Calculated properties

DFT-r2SCAN predicts that Ca₃Ga₃Sn₂VO₁₄ (space group P321) (remark: doubtful) has a directional harmonic mean hole mass ⟨1/m_h*⟩⁻¹ of 1.493 m0.

DFT-PBEsol gives YAlB₂O₆ (space group R-3) (remark: doubtful) a directional harmonic mean hole mass ⟨1/m_h*⟩⁻¹ of 2.412 m0.

DFT-PBEsol predicts that SrCu₂S₂ (space group I4/mmm) has a directional harmonic mean hole mass ⟨1/m_h*⟩⁻¹ of 1.259 m0, a Hill shear modulus of 30.84 GPa, a modulus of elasticity (Hill average) of 82.07 GPa, an elastic tensor component C11 of 155.7 GPa and an elastic tensor component C12 of 32.45 GPa.

DFT-r2SCAN predicts that Li2PbGeS3Se (space group Cm) has a directional harmonic mean hole mass ⟨1/m_h*⟩⁻¹ of 0.528 m0.